Simulation summary

Crystal; System; Theory; Remark; Shortest Ga-As bond distance [Å]; Maximum Ga–As bond length [Å]; Ga(surface)-N(adsorbate) bond distance [Å]
clean GaAs(110); "surface Ga atom (bonded to 3 As, and to N of the adsorbate; 0.1 Å below the adsorbate-free surface's top heavy atom; one of 2 alike) beside the adsorbed product of the step Hf(NMe2)4 → Hf(NMe2)3* + NMe2*, coverage 0.74 per nm²"; r2SCAN+rVV10; the product may have lower forms; 2.46; 2.57; 1.87